DFT results

| formula | system | method | remark | result |
|---|---|---|---|---|
| Cl-terminated Ge(001)-(2×1) | reaction SiH2(g) + Cl* → SiH2Cl* (insertion in a surface bond) at a surface Ge atom, 2.56 nm² surface cell | rev-vdW-DF2//r²SCAN+rVV10 | not checked against measurements; a barrierless path may exist; a lower path may exist; a structure isn't fully relaxed; other bonds change too | transition state energy with respect to the isolated reactants -0.90 eV |
| reaction Ni(s) + H2O2(g) → NiO(s) + H2O(g) | - | RPBE//rev-vdW-DF2 | not checked against measurements | reaction energy (electronic) -2.17 eV; reaction free energy at 200 °C with each gas at 1 bar -2.10 eV; reaction free energy at 300 °C with each gas at 1 bar -2.08 eV; reaction free energy at 400 °C with each gas at 1 bar -2.07 eV |